DFT results

With HSE06+D3(BJ), we obtain for Mo2NbS8Sn (Amm2, #38) (uniaxially strained by -1.6% along [001]) a calculated band gap of 0.00 eV. Calculations on ZnTlGaSe2Te2 (C2) with HSE03 yield a calculated band gap of 0.75 eV. With rVV10, we obtain for C6H22Br4N2Sn (P-1, #2) (under an applied pressure of 1 GPa) a calculated band gap of 3.64 eV. With LDA, we obtain for GeSi2Sn (P2/m, #10) (+1.5% isotropic strain within the (010) plane) an energy relative to the unstrained structure of 4.500 meV per atom and an average of the two in-plane principal stresses (tension taken as positive) of 2.092 GPa.